DFT (PBE) run on trigonal Sc2GaN3(10-10) slab [P-3m1, no. 164], 8.2 Å slab finished: γ_surf = 2.55 J/m2
DFT-LDA run on orthorhombic In2AlN3(100) slab [Cmc21, no. 36], 15.4 Å slab (remark: doubtful: it includes the strain energy of another functional's geometry) finished: γ_surf = 1.79 J/m2